Calculated properties

Compound & Symmetry & Functional & Density [g/cm³] & Energy above competing phases [meV/atom] & Cohesive energy [eV/atom] \\
\hline
NaPbSc & Pnma & r²SCAN & 5.39 & 95 & 2.98 \\